[PBEsol ΔSCF on r2SCAN geometries] 4H-carborundum, chlorine at the carbon position next to boron at the silicon position, 4H polytype, charge +2, on the Si site with 4 C at 1.88 to 1.89 Å and the C site with 4 Si at 1.88 to 1.90 Å, atom: Cl with 3 Si at 2.24 to 2.25 Å and 1 B at 2.37 Å, part of the defect (remark: such values missed their lab check, which had only other elements): core-level Cl 2p binding-energy shift (relative to Cl on C's site at charge +3) = -0.67 eV
[PBEsol ΔSCF on r2SCAN geometries] tungstenite (tungsten(IV) sulfide) in P6_3/mmc, niobium at the tungsten position next to chlorine at the sulfur position, 2H polytype, at the measured lattice, charge 0, atom: Cl with 2 W at 2.47 Å, 1 Nb at 2.50 Å and 4 S at 3.14 to 3.17 Å, part of the defect (remark: such values missed their lab check, which had only other elements): core-level Cl 2p binding-energy shift (relative to Cl on S's site at charge +1) = -0.63 eV